First-principles data

Crystal, Symmetry, Case, Functional, Remark, Result
a 4-layer stack of MoS2 in AbA BaB AcA CaC stacking, -, "sites lettered from the bottom, anions in capitals", optB86b-vdW, not checked against measurements, mean electrostatic potential at layer 2's atoms minus layer 1's (from the bottom) 7.8 mV; mean electrostatic potential at layer 3's atoms minus layer 2's (from the bottom) -57.9 mV; mean electrostatic potential at layer 4's atoms minus layer 3's (from the bottom) -9.1 mV
beta-Ga2O3, C2/m, "As on O's site, on the O site with 3 Ga neighbours at a mean 1.91 Å, net spin 0 μB at charge +1 and 1 μB at charge 0, in a metastable form at charge +1", HISS, a lower electronic state was found; one charge is never the lowest (negative U); from an extrapolated curve; such values missed their lab check, "relaxation energy (charge 0, from the geometry of charge +1) 2.50 eV"
2H-WSe2 (P63/mmc) with 6.25% of the Se atoms replaced by N (2.0×10²¹ cm⁻³), -, "ordered uncharged dopants in a bulk layered crystal, r2SCAN+rVV10-optimized lattice of the undoped material, spin-orbit effects ignored", HSE06 on r2SCAN+rVV10 geometries, not checked against measurements; its carriers are neither clearly free nor bound; the valence band edge is ill-defined, calculated mean energy of the impurity band in the gap (above the valence band edge) 0.24 eV; calculated bottom of the impurity band in the gap (above the valence band edge) -0.22 eV; calculated top of the impurity band in the gap (above the valence band edge) 1.35 eV; filling of the impurity band in the gap 50 %; share on N of the impurity band in the gap 10 %; share on N's neighbors of the impurity band in the gap 56 %
the gas-phase dissociation TiCl2(OH)2⁺ → TiCl(OH)2 + Cl⁺, -, -, ωB97M-V//ωB97X-D3(BJ), not checked against measurements, dissociation energy at 0 K 6.31 eV